NbSiSe (space group P4/nmm) was studied in rev-vdW-DF2, where its electronic density of states near the Fermi level (within about 0.4 eV) equals 0.416 states/eV per atom.
A neutral missing Bi atom (VBi) (site 1 of 2) in Ni-In-Bi compound Ni2InBi (space group P-6m2) (supercell of 36 atoms) was studied in r2SCAN+SOC, where its electronic density of states near the Fermi level (within about 0.4 eV) equals 0.655 states/eV per atom.
Within DFT (LDA), a Zn atom occupying a Cd lattice site (ZnCd) in CdAg2SiS4 (space group Pmn2_1) (substituted fraction x = 1/4) (remark: doubtful: it includes the strain energy of another functional's geometry) is found to have a substitutional energy of -0.4 eV.
Within r2SCAN+SOC, the (100) face of V-Ir compound V9Ir (space group C2/m) (slab thickness = 12.0 Å) is found to have a WF of 3.8 eV.
Within optB88-vdW, hafnium zirconium molybdenum oxide (HfZrMo4O16) (space group C2/m) (remark: doubtful: it includes the strain energy of another functional's geometry) is found to have an E_f of -2.6 eV per atom.
Within DFT (r2SCAN), a neutral missing O atom (VO) (next to 1 Ni and 2 Ti) in nickel titanium oxide (NiTi2O5) (space group Cmcm) (pure-element reservoirs, 48-atom supercell) is found to have a formation energy E_f of 5.2 eV.
Lu substituting for Sn in 4H-SnS2 (space group P63mc) (1 in 8) was studied in r2SCAN+D3(BJ), where its substitutional energy equals -2.6 eV.
Within rev-vdW-DF2, Cu substituting for Co (next to 6 Co and 6 Pd) in Co2Pd3Ni2 (space group R3m) (25% Cu) is found to have an electronic density of states near the Fermi level (within about 0.4 eV) of 1.228 states/eV per atom, a spin polarization around the Fermi energy of -54.74 %, a cell spin magnetic moment of 9.424 μB and a largest on-site spin moment of 1.892 μB.
The (100) surface of Ga3Al2N2P3 (space group I-4m2) (3.6 Å film) was studied in hybrid DFT (HSE06) (remark: doubtful: the cells may differ in a second way, such as a distortion that only some of them made, so their differences needn't come from the stated change), where its calculated Eg (direct) equals 1.993 eV.
the Zr-Nb-Pt compound Zr2NbPt9 (space group P4/mmm) was studied in HSE03 (remark: doubtful: the average over energy may be far from the value at the Fermi level itself, and can even change the other way), where its electronic density of states near the Fermi level (within about 0.4 eV) equals 0.548 states/eV per atom.
A 2D form of VSCl (space group C2/m) (2 ML) was studied in rVV10, where its electronic density of states near the Fermi level (within about 0.2 eV) equals 0.505 states/eV per atom, its spin polarization around the Fermi energy equals -36.69 % and its largest on-site spin moment equals 0.467 μB.
Within hybrid DFT (HSE06), rubidium beryllium fluoride (RbBeF3) (space group P2_12_12_1) is found to have a calculated Eg (direct) of 8.909 eV.